DFT results

an adlayer of atomic C on Si-terminated IrSi(011) (axes b < a < c), 1.57 nm² cell by optB88-vdW//rev-vdW-DF2 (remark: not checked against measurements; the surface itself rearranges; lies above a mixture of thinner and denser layers in rev-vdW-DF2) → mean formation energy per adsorbate (7.6 per nm², against CH4(g) and H2(g)) 2.90 eV
Si-terminated ZrSi2(021) surface with an adsorbed N(CH3)2 layer (lattice constants c < a < b), surface cell area 0.92 nm² by rev-vdW-DF2 (remark: not checked against measurements; the surface itself rearranges; a forced packing, past saturation; may be far too high, as forms that rebuild the surface were set aside) → mean formation energy per adsorbate (7.6 per nm², against CH4(g), NH3(g) and H2(g)) 2.39 eV
NH adlayer on the Si-terminated (10-11) surface of hexagonal MoSi2, surface cell area 1.07 nm² by rev-vdW-DF2 (remark: not checked against measurements; the surface itself rearranges) → mean formation energy per adsorbate (13.1 per nm², against NH3(g) and H2(g)) -0.46 eV, mean formation energy per adsorbate (15.9 per nm², against NH3(g) and H2(g)) -0.38 eV
CN adlayer on Si-terminated CoSi2(111), surface cell area 1.12 nm² by rev-vdW-DF2 (remark: not checked against measurements; the surface itself rearranges; at best metastable in rev-vdW-DF2; lies above a mixture of thinner and denser layers in rev-vdW-DF2) → mean formation energy per adsorbate (12.6 per nm², against CH4(g), NH3(g) and H2(g)) 3.17 eV